First-principles data

SrMg₆Al₂ (No. 123), Ca incorporated on the Sr sublattice, 1 in 4
functional: MS0
substitution energy: 0.3 eV

Ca₆Zn₅Ga (No. 12), Cd incorporated on the Zn sublattice (site 2 of 3), 1 in 15
functional: DFT-PBEsol
substitution energy: -0.3 eV

FePt₂Ni (No. 99), Zn incorporated on the Fe sublattice, 1 in 8
functional: DFT-PBEsol
substitution energy: -0.4 eV

ScRuNiZn (No. 216), Nb incorporated on the Sc sublattice, 1 in 8
functional: PET-MAD-S 1.6 (machine-learned potential)
substitution energy: 0.0 eV